First-principles data

## B1 Li1 O4 Si1 (I-4, tetragonal)
r²SCAN results
ΔH_f: -2.8 eV per atom